Computed values

## amorphous InGaZnO4 of low density (5.24 g/cm³), In atom (neighbours O at 2.10, 2.12, 2.14, 2.20 and 2.23 Å; nearest metal Zn at 3.01 Å; 3.61 Å from the defect) at an O vacancy holding one H (charge 0; as H on metal; the missing O was bonded to 1 In, 1 Ga and 1 Zn; nearest metals Ga at 1.7 Å, Zn at 1.9 Å, Zn at 2.9 Å, In at 3.1 Å and In at 3.6 Å)
HSE06 on r²SCAN geometries results
remark: not checked against measurements; a learned potential made the glass; it may ionize in a larger cell; this method's Ga and In couplings were 30 to 70% too small in two measured radicals; the isotropic part lacks core polarization
isotropic hyperfine interaction with the indium-115 nucleus: 202 MHz
smallest-magnitude principal value of the ¹¹⁵In hyperfine tensor: 201 MHz
second-strongest principal hyperfine coupling to the indium-115 nucleus: 201 MHz
largest-magnitude principal value of the ¹¹⁵In hyperfine tensor: 205 MHz